- RhZrGe(0 1 0) surface (No. 62), film 6.0 angstroms in thickness: r2SCAN mean distance to the closest neighbouring atom 2.600 angstrom, geometric slab thickness excluding atomic radii 4.529 angstrom, shortest interatomic contact 2.502 angstrom
- MgTe (R-3m), sheet, 2 layers: HSE06+D3 mean distance to the closest neighbouring atom 2.778 angstrom, thickness between the outermost atoms 10.84 angstrom, mean interlayer distance 7.169 angstrom
- Al4GaAsSb4(1 0 0) surface (No. 44), film 6.4 angstroms in thickness: HSE06 mean distance to the closest neighbouring atom 2.576 angstrom, geometric slab thickness excluding atomic radii 4.896 angstrom, shortest interatomic contact 2.429 angstrom
- MgHg3Te4 (R3m), (11-20) surface, 4.6 Å film: r2SCAN mean distance to the closest neighbouring atom 2.748 angstrom, geometric slab thickness excluding atomic radii 2.849 angstrom, shortest interatomic contact 2.722 angstrom
- AgPdY2(1 1 0) surface (No. 123), film 19.8 angstroms in thickness: r2SCAN mean distance to the closest neighbouring atom 2.974 angstrom, geometric slab thickness excluding atomic radii 17.61 angstrom, shortest interatomic contact 2.831 angstrom
- PdSeO3 (No. 12), nanosheet, N = 3 layers: rVV10 mean distance to the closest neighbouring atom 1.809 angstrom, thickness between the outermost atoms 16.70 angstrom, mean interlayer distance 6.129 angstrom
- ZnO(0 0 1) surface (No. 61), film 8.4 angstroms in thickness: HSE06 mean distance to the closest neighbouring atom 1.888 angstrom, geometric slab thickness excluding atomic radii 6.722 angstrom, shortest interatomic contact 1.858 angstrom
- Hf5AlPb2, (101) film, about 7 Å thick, with Bi for the outermost Pb: PBEsol mean distance to the closest neighbouring atom 2.858 angstrom, thickness between the outermost atoms 6.181 angstrom, dNN between a substituted site and the rest of the film 2.970 angstrom
- Zn4CdSeTe4(1 0 0) surface (No. 44), film 4.3 angstroms in thickness: HSE06 mean distance to the closest neighbouring atom 2.531 angstrom, geometric slab thickness excluding atomic radii 3.170 angstrom, shortest interatomic contact 2.420 angstrom
- Cu2BeBr4(1 0 0) surface (No. 121), film 8.4 angstroms in thickness: HSE06 mean distance to the closest neighbouring atom 2.245 angstrom, geometric slab thickness excluding atomic radii 8.483 angstrom, shortest interatomic contact 2.136 angstrom
- NiCl2 (P63mc), sheet, 2 layers: r2SCAN+rVV10 mean distance to the closest neighbouring atom 2.389 angstrom, thickness between the outermost atoms 8.384 angstrom, mean interlayer distance 5.742 angstrom
- rocksalt AgCl(0 0 1) surface (No. 225), film 16.3 angstroms in thickness: r2SCAN mean distance to the closest neighbouring atom 2.750 angstrom, geometric slab thickness excluding atomic radii 14.04 angstrom, shortest interatomic contact 2.714 angstrom
- Fe4Ni5 (I4/mmm), (100) surface, 3.8 Å film: r2SCAN mean distance to the closest neighbouring atom 2.382 angstrom, geometric slab thickness excluding atomic radii 2.497 angstrom, shortest interatomic contact 2.295 angstrom
- trirutile Li2GeF6(1 0 0) surface, film 9.2 angstroms in thickness: HSE06 mean distance to the closest neighbouring atom 1.782 angstrom, geometric slab thickness excluding atomic radii 9.141 angstrom, shortest interatomic contact 1.681 angstrom
- RuIr5 (P4/mmm), (110) surface, 7.6 Å film: r2SCAN mean distance to the closest neighbouring atom 2.610 angstrom, geometric slab thickness excluding atomic radii 5.602 angstrom, shortest interatomic contact 2.572 angstrom
- Pd3S2 (R32), (0001) surface, 10.3 Å film: r2SCAN mean distance to the closest neighbouring atom 2.307 angstrom, geometric slab thickness excluding atomic radii 9.959 angstrom, shortest interatomic contact 2.262 angstrom
- InAu2Lu2(1 0 0) surface (No. 127), film 7.7 angstroms in thickness: r2SCAN mean distance to the closest neighbouring atom 2.877 angstrom, geometric slab thickness excluding atomic radii 5.998 angstrom, shortest interatomic contact 2.845 angstrom
- Sr2NiO3Cl (P4/nmm), (100) surface, 3.8 Å film: r2SCAN mean distance to the closest neighbouring atom 2.190 angstrom, geometric slab thickness excluding atomic radii 3.132 angstrom, shortest interatomic contact 1.840 angstrom
- PtSbTe(0 0 1) surface (No. 198), film 9.8 angstroms in thickness: r2SCAN mean distance to the closest neighbouring atom 2.675 angstrom, geometric slab thickness excluding atomic radii 8.234 angstrom, shortest interatomic contact 2.655 angstrom
- VWS4 (No. 51), nanosheet, 1-layer-thick film: r2SCAN+D3(BJ) mean distance to the closest neighbouring atom 2.362 angstrom, thickness between the outermost atoms 3.023 angstrom, length of lattice vector a 3.174 angstrom, length of lattice vector b 5.513 angstrom
- Nb5W3 (P4/mmm), (110) surface, 6.8 Å film: r2SCAN mean distance to the closest neighbouring atom 2.741 angstrom, geometric slab thickness excluding atomic radii 4.587 angstrom, shortest interatomic contact 2.714 angstrom
- GeTe2 (I-42d), (110) surface, 12.3 Å film: PBEsol mean distance to the closest neighbouring atom 2.679 angstrom, geometric slab thickness excluding atomic radii 10.45 angstrom, shortest interatomic contact 2.605 angstrom
- BiTeSe4 (No. 10), nanosheet, N = 2 layers: r2SCAN+D3(BJ) mean distance to the closest neighbouring atom 2.801 angstrom, thickness between the outermost atoms 9.315 angstrom, mean interlayer distance 5.926 angstrom
- NiCaPN(1 0 0) surface (No. 129), film 5.4 angstroms in thickness: r2SCAN mean distance to the closest neighbouring atom 1.929 angstrom, geometric slab thickness excluding atomic radii 3.787 angstrom, shortest interatomic contact 1.602 angstrom
- Ta2Nb2CN3 (P-3m1), (11-20) surface, 7.7 Å film: r2SCAN mean distance to the closest neighbouring atom 2.076 angstrom, geometric slab thickness excluding atomic radii 6.505 angstrom, shortest interatomic contact 2.003 angstrom
- TaWMo2 (Imm2), (010) surface, 9.0 Å film: r2SCAN mean distance to the closest neighbouring atom 2.687 angstrom, geometric slab thickness excluding atomic radii 6.729 angstrom, shortest interatomic contact 2.646 angstrom
- Al3La3Si(0 1 0) surface (No. 44), film 4.4 angstroms in thickness: r2SCAN mean distance to the closest neighbouring atom 2.726 angstrom, geometric slab thickness excluding atomic radii 2.624 angstrom, shortest interatomic contact 2.465 angstrom
- VTlK2Se4(0 0 1) surface (No. 121), film 7.6 angstroms in thickness: r2SCAN mean distance to the closest neighbouring atom 2.595 angstrom, geometric slab thickness excluding atomic radii 6.812 angstrom, shortest interatomic contact 2.233 angstrom
- ordered In0.75Ga0.25Te(11-20) surface (No. 166), film 4.3 angstroms in thickness: r2SCAN mean distance to the closest neighbouring atom 2.902 angstrom, geometric slab thickness excluding atomic radii 2.828 angstrom, shortest interatomic contact 2.840 angstrom
- AlCr(0 1 0) surface (No. 62), film 4.1 angstroms in thickness: PBEsol (remark: doubtful) mean distance to the closest neighbouring atom 2.381 angstrom, geometric slab thickness excluding atomic radii 2.653 angstrom, shortest interatomic contact 2.205 angstrom
- V3C2(0001) surface (No. 167), film 6.8 angstroms in thickness: r2SCAN mean distance to the closest neighbouring atom 1.954 angstrom, geometric slab thickness excluding atomic radii 6.324 angstrom, shortest interatomic contact 1.899 angstrom
- 2H-WTe2 (P63/mmc), sheet, 2 layers: r2SCAN+rVV10 mean distance to the closest neighbouring atom 2.726 angstrom, thickness between the outermost atoms 10.74 angstrom, mean interlayer distance 7.135 angstrom